Simulation summary

compound  system  method  remark  log10 of the rate per molecule in s⁻¹ at a co-reactant partial pressure of 100 Pa and 200 °C  log10 of the rate per molecule in s⁻¹ at a co-reactant partial pressure of 100 Pa and 300 °C  log10 of the rate per molecule in s⁻¹ at a co-reactant partial pressure of 100 Pa and 400 °C
gas-phase reaction Ta(OMe)5 + H2S → Ta(OMe)4(SH) + MeOH  -  transition-state theory on CCSD(T)//PBE0-D3(BJ)  not checked against measurements; the saddle lies below the separated products; the barrier from the reactants' complex may be much higher  0.8  1.0  1.1
gas-phase reaction Sn(hmds)2 + H2O → Sn(hmds)(OH) + SiMe3(NHSiMe3)  hmds: bis(trimethylsilyl)amido  transition-state theory on ωB97M-V//PBE0-D3(BJ)  not checked against measurements; the reactants first form a complex; the barrier from the reactants' complex may be much higher  3.1  2.8  2.7
the gas-phase reaction ZrCp2Cl2 + H2O → ZrCpCl2(OH) + CpH  -  transition-state theory on r²SCAN-D4//PBE0-D3(BJ)  not checked against measurements; the barrier from the reactants' complex may be much higher  -5.3  -3.9  -2.9
gas-phase reaction Ti(NMe2)4 + HF → TiF(NMe2)3 + HNMe2  -  transition-state theory on ωB97M(2)//PBE0-D3(BJ)  not checked against measurements; the reactants first form a complex; the barrier from the reactants' complex may be much higher  6.6  5.9  5.5
gas-phase reaction TaCl5 + H2O → TaCl4(OH) + HCl  -  transition-state theory on CCSD(T)//PBE0-D3(BJ)  not checked against measurements; the barrier from the reactants' complex may be much higher  1.9  2.1  2.3
gas-phase reaction SiH3(NSi2H6) + HF → SiH2F(NSi2H6) + H2  NSi2H6: disilylamido  transition-state theory on r²SCAN-D4//PBE0-D3(BJ)  not checked against measurements; the barrier from the reactants' complex may be much higher  -7.0  -5.3  -4.1
gas-phase reaction V(OMe)4 + H2O → V(OH)(OMe)3 + MeOH  -  transition-state theory on ωB97M-V//PBE0-D3(BJ)  not checked against measurements; the barrier from the reactants' complex may be much higher  -0.4  0.1  0.5
gas-phase reaction SiH2(NEt2)2 + NH3 → SiH(NH2)(NEt2)2 + H2  -  transition-state theory on ωB97M(2)//PBE0-D3(BJ)  not checked against measurements; the barrier from the reactants' complex may be much higher  -14.8  -12.0  -10.0
the gas-phase reaction MoCpH(CO)3 + NH3 → MoCp(NH2)(CO)3 + H2  -  transition-state theory on PBE0-D3(BJ)  not checked against measurements; the barrier from the reactants' complex may be much higher  -28.3  -22.9  -19.1
the gas-phase reaction VOCl3 + NH3 → VOCl2(NH2) + HCl  -  transition-state theory on PBE0-D3(BJ)  not checked against measurements; the barrier from the reactants' complex may be much higher  -4.4  -3.1  -2.2
gas-phase reaction CdMe2 + NH3 → CdMe(NH2) + CH4  -  transition-state theory on PBE0-D3(BJ)  not checked against measurements; a structure keeps a stray imaginary mode; the barrier from the reactants' complex may be much higher  -8.7  -6.5  -4.9
gas-phase reaction Ir(C5Me5)(cod) + NH3 → Ir(NH2)(cod) + C5Me5H  cod: 1,5-cyclooctadiene  transition-state theory on ωB97M-V//PBE0-D3(BJ)  not checked against measurements; the saddle lies below the separated products; the functionals disagree widely; a species has a lower, rearranged form; the barrier from the reactants' complex may be much higher  -20.2  -16.5  -13.8
gas-phase reaction In(OtBu)3 + H2S → In(OtBu)2(SH) + tBuOH  -  transition-state theory on ωB97M-V//PBE0-D3(BJ)  not checked against measurements; the reactants first form a complex; the barrier from the reactants' complex may be much higher  6.7  5.9  5.4
gas-phase reaction B(NEtMe)3 + H2S → B(NEtMe)2(SH) + HNEtMe  -  transition-state theory on ωB97M-V//PBE0-D3(BJ)  not checked against measurements; the barrier from the reactants' complex may be much higher  -6.2  -4.7  -3.7
gas-phase reaction InMe2Cl + H2O → InMeCl(OH) + CH4  -  transition-state theory on r²SCAN-D4//PBE0-D3(BJ)  not checked against measurements; the barrier from the reactants' complex may be much higher  -1.6  -0.7  -0.2
gas-phase reaction Al(OMe)3 + H2S → Al(OMe)2(SH) + MeOH  -  transition-state theory on ωB97M-V//PBE0-D3(BJ)  not checked against measurements; the saddle lies below the separated products; the reactants first form a complex; the barrier from the reactants' complex may be much higher  4.2  3.9  3.7
gas-phase reaction VCl4 + H2O → VCl3(OH) + HCl  -  transition-state theory on ωB97M(2)//PBE0-D3(BJ)  not checked against measurements; the barrier from the reactants' complex may be much higher  -2.3  -1.4  -0.7
the gas-phase reaction MoCl5 + SiH4 → MoHCl4 + SiH3Cl  -  transition-state theory on ωB97M-V//PBE0-D3(BJ)  not checked against measurements  -3.2  -2.1  -1.4
gas-phase reaction NbBr5 + H2O → NbBr4(OH) + HBr  -  transition-state theory on CCSD(T)//PBE0-D3(BJ)  not checked against measurements; the barrier from the reactants' complex may be much higher  0.2  0.6  0.9
the gas-phase reaction Nb(NEtMe)5 + H2O → Nb(NEtMe)4(OH) + HNEtMe  -  transition-state theory on ωB97M(2)//PBE0-D3(BJ)  not checked against measurements; the reactants first form a complex; the barrier from the reactants' complex may be much higher  1.8  1.8  1.9
gas-phase reaction SiMe3Cl + HF → SiMe3F + HCl  -  transition-state theory on ωB97M-V//PBE0-D3(BJ)  not checked against measurements; the barrier from the reactants' complex may be much higher  -8.8  -6.7  -5.3
gas-phase reaction Rh(iPr-amd)(C2H4)2 + H2 → RhH(C2H4)2 + HiPr-amd  iPr-amd: N,N'-diisopropylacetamidinato  transition-state theory on r²SCAN-D4//PBE0-D3(BJ)  not checked against measurements; the saddle lies below the separated products; oxidative addition wasn't searched  -3.1  -2.0  -1.2
the gas-phase reaction POCl3 + NH3 → POCl2(NH2) + HCl  -  transition-state theory on r²SCAN-D4//PBE0-D3(BJ)  not checked against measurements; the barrier from the reactants' complex may be much higher  -7.4  -5.6  -4.4
gas-phase reaction Hf(MeCp)2Me(OMe) + HF → Hf(MeCp)MeF(OMe) + MeCpH  -  transition-state theory on r²SCAN-D4//PBE0-D3(BJ)  not checked against measurements; the barrier from the reactants' complex may be much higher  -0.2  0.3  0.6